a-InGaZnO4 (low density, 4.75 g/cc), O atom (neighbours Ga at 1.90 Å (which has 4 O), In at 2.02 Å (4 O), In at 2.07 Å (5 O)), non-defective cell, melt-quench realization 8, spectrum broadened by 1 eV, photon energies calibrated using the experimental ZnO peak by LAK with a full core hole on r2SCAN geometries (remark: such values missed their lab check; a learned potential made the glass) → onset of the O K-edge absorption (where the cross-section reaches 0.25 Mb) 531.70 eV, centroid of the O K-edge absorption (over 528 to 548 eV) 538.61 eV, peak energy of the O K-edge absorption (1st of 4 peaks) 533.4 eV, peak energy of the O K-edge absorption (2nd of 4 peaks) 536.2 eV, peak energy of the O K-edge absorption (3rd of 4 peaks) 542.2 eV, peak energy of the O K-edge absorption (4th of 4 peaks) 544.5 eV
a-In-Ga-O (cation ratio In:Ga = 1:5), O atom (of a hydroxyl; neighbours Ga at 1.87 Å (which has 4 O), Ga at 1.99 Å (5 O); H at 0.969 Å; 0.97 Å from the defect) at interstitial H (charge +1; as a hydroxyl; nearest metals Ga at 2.4 Å, Ga at 2.5 Å, Ga at 2.6 Å, Ga at 3.0 Å and Ga at 3.4 Å), convolved with a 1 eV broadening function, energies calibrated on the observed peak of ZnO by LAK with a full core hole on r2SCAN geometries (remark: such values missed their lab check; a learned potential made the glass) → onset of the O K-edge absorption (where the cross-section reaches 0.25 Mb) 534.15 eV, centroid of the O K-edge absorption (over 528 to 548 eV) 539.75 eV, peak energy of the O K-edge absorption (1st of 2 peaks) 536.1 eV, peak energy of the O K-edge absorption (2nd of 2 peaks) 540.7 eV
a-Ga-Zn-O (cation ratio Ga:Zn = 2:1), O atom (neighbours Ga at 1.89 Å (which has 4 O), Ga at 1.91 Å (5 O), Ga at 1.98 Å (5 O), Zn at 2.12 Å (4 O); 3.74 Å from the defect) at an O vacancy (charge +2; the missing O was bonded to 2 Ga and 1 Zn; nearest metals Zn at 2.2 Å, Ga at 2.9 Å, Ga at 3.4 Å, Ga at 3.4 Å and Zn at 3.4 Å), convolved with a 1 eV broadening function, energies calibrated on the observed peak of ZnO by LAK with a full core hole on r2SCAN geometries (remark: such values missed their lab check; a learned potential made the glass; includes a lasting rearrangement of the glass) → onset of the O K-edge absorption (where the cross-section reaches 0.25 Mb) 532.89 eV, centroid of the O K-edge absorption (over 528 to 548 eV) 539.12 eV, peak energy of the O K-edge absorption (1st of 4 peaks) 535.1 eV, peak energy of the O K-edge absorption (2nd of 4 peaks) 537.3 eV, peak energy of the O K-edge absorption (3rd of 4 peaks) 540.1 eV, peak energy of the O K-edge absorption (4th of 4 peaks) 542.1 eV
amorphous mixed oxide of indium, gallium and zinc in the atomic proportions 2:3:1, O atom (neighbours Ga at 1.84 Å (which has 5 O), Ga at 1.87 Å (4 O)), non-defective cell, melt-quench realization 5, spectrum broadened by 1 eV, photon energies calibrated using the experimental ZnO peak by r2SCAN with half a core hole (remark: such values missed their lab check; a learned potential made the glass) → onset of the O K-edge absorption (where the cross-section reaches 0.25 Mb) 532.06 eV, centroid of the O K-edge absorption (over 528 to 548 eV) 538.60 eV, peak energy of the O K-edge absorption (1st of 3 peaks) 534.8 eV, peak energy of the O K-edge absorption (2nd of 3 peaks) 541.9 eV, peak energy of the O K-edge absorption (3rd of 3 peaks) 544.3 eV
a-In-Zn-O (cation ratio In:Zn = 1:3), mean spectrum of 8 random O atoms, non-defective cell, melt-quench realization 6, spectrum broadened by 1 eV, photon energies calibrated using the experimental ZnO peak by r2SCAN with a full core hole (remark: such values missed their lab check; a learned potential made the glass) → onset of the O K-edge absorption (where the cross-section reaches 0.25 Mb) 531.74 eV, centroid of the O K-edge absorption (over 528 to 548 eV) 538.38 eV, peak energy of the O K-edge absorption (the only peak) 534.1 eV
amorphous mixed oxide of indium, gallium and zinc in the atomic proportions 1:4:1, O atom (neighbours Ga at 1.96 Å (which has 5 O), Ga at 1.96 Å (5 O), In at 2.22 Å (5 O)), non-defective cell, melt-quench realization 1, spectrum broadened by 1 eV, photon energies calibrated using the experimental ZnO peak by r2SCAN with half a core hole (remark: such values missed their lab check; a learned potential made the glass) → onset of the O K-edge absorption (where the cross-section reaches 0.25 Mb) 531.41 eV, centroid of the O K-edge absorption (over 528 to 548 eV) 538.66 eV, peak energy of the O K-edge absorption (1st of 2 peaks) 534.6 eV, peak energy of the O K-edge absorption (2nd of 2 peaks) 539.0 eV
a-In-Zn-O (cation ratio In:Zn = 5:1), O atom (neighbours In at 2.08 Å (which has 5 O), In at 2.09 Å (5 O), Zn at 2.18 Å (5 O), In at 2.38 Å (5 O); 1.88 Å from the defect) at an O vacancy (charge +2; the missing O was bonded to 2 In and 1 Zn; nearest metals Zn at 2.3 Å, In at 2.3 Å, In at 2.5 Å, Zn at 3.0 Å and Zn at 3.1 Å), convolved with a 1 eV broadening function, energies calibrated on the observed peak of ZnO by r2SCAN with half a core hole (remark: such values missed their lab check; a learned potential made the glass) → onset of the O K-edge absorption (where the cross-section reaches 0.25 Mb) 531.33 eV, centroid of the O K-edge absorption (over 528 to 548 eV) 538.41 eV, peak energy of the O K-edge absorption (1st of 3 peaks) 534.0 eV, peak energy of the O K-edge absorption (2nd of 3 peaks) 538.1 eV, peak energy of the O K-edge absorption (3rd of 3 peaks) 543.4 eV
amorphous In-Ga-Zn oxide (In:Ga:Zn = 2:1:2), O atom (neighbours Ga at 1.89 Å (which has 5 O), Ga at 1.92 Å (5 O), In at 2.17 Å (5 O)), defect-free, quenched sample 6, 1 eV broadening, energy scale calibrated to ZnO's measured peak by r2SCAN with a full core hole (remark: such values missed their lab check; a learned potential made the glass) → onset of the O K-edge absorption (where the cross-section reaches 0.25 Mb) 531.81 eV, centroid of the O K-edge absorption (over 528 to 548 eV) 538.76 eV, peak energy of the O K-edge absorption (1st of 4 peaks) 534.3 eV, peak energy of the O K-edge absorption (2nd of 4 peaks) 537.1 eV, peak energy of the O K-edge absorption (3rd of 4 peaks) 539.7 eV, peak energy of the O K-edge absorption (4th of 4 peaks) 546.7 eV